Simulation summary

Task: estimate the r²SCAN+rVV10 result for an otherwise bare anatase TiO₂(001) slab carrying 0.8 adsorbed HF per nm² (periodic surface cell, 1.28 nm² in area) (remark: a rebuilt layer, which a real surface needn't reach; from a provisional projection; the starting surface has a lower form).
Answer: mean ICOHP of the intact O–Ti back bonds before modification, for surface O bonded to 1 H of the added atoms -7.91 eV and mean ICOHP of the intact O–Ti back bonds after modification, for surface O bonded to 1 added H -6.46 eV